Formula  System  Theory  Remark  Vacuum potential energy step change from the unmodified surface, relative to the deep-slab potential [eV]
Si(111):H (one H atop each top-layer Si atom) at an added H coverage of 3.5 per nm²  1.15 nm² slab cell  RPBE//r2SCAN+rVV10  a rebuilt layer, which a real surface needn't reach; r2SCAN+rVV10 missed its lab check on level shifts  0.01
structurally rearranged OH-functionalized amorphous SiO2 that has adsorbed 0.7 HCl molecules per square nanometer  1.45 nm² slab cell  RPBE//r2SCAN+rVV10  a rebuilt layer, which a real surface needn't reach; one patch of a glass that a learned potential made  0.34
hydroxylated bixbyite Y2O3(111), with 3.1 bridging OH per nm², after adsorbing 4.1 HCl per nm²  1.94 nm² cell  RPBE//r2SCAN+rVV10  a rebuilt layer, which a real surface needn't reach  1.04
initially clean (010) facet of α-phase MoO3 with HBr adsorbed to a surface density of 3.1 × 10¹⁴ molecules/cm²  1.29 nm² slab cell  RPBE//r2SCAN+rVV10  a rebuilt layer, which a real surface needn't reach; the slab may be too thin  -0.36
initially bare tetragonal SrTiO3(001), SrO-ended, after adsorbing 7.4 HCl per nm²  1.21 nm² cell  r2SCAN+rVV10  a rebuilt layer, which a real surface needn't reach  2.91
Si3N4(10-10) (β phase, clean surface + 2.3 adsorbed HBr per nm²)  1.32 nm² slab cell  RPBE//r2SCAN+rVV10  a rebuilt layer, which a real surface needn't reach  -0.41
rearranged form of fluorinated α-Al2O3(1-102), with terminal F and bridging F, after adsorbing 3.3 HF per nm²  1.22 nm² slab cell  RPBE//r2SCAN+rVV10  a rebuilt layer, which a real surface needn't reach  0.76
Cl-passivated Ge(100)-(2×1), one Cl per dimer atom, with 6.3 O per nm² adsorbed  1.28 nm² slab cell  RPBE//r2SCAN+rVV10  a rebuilt layer, which a real surface needn't reach; r2SCAN+rVV10 missed its lab check on level shifts  -0.03